Simulation summary

| compound | functional | reaction barrier measured from the adsorbed reactant [eV] |
|---|---|---|
| the reaction CH3N(CH2)CH2CHN(CH2)CH3* → CH3NCH2CHN(CH2)CH3* + CH2* on Co/Si-terminated CoSi(100) | RPBE//rev-vdW-DF2 | 1.03 |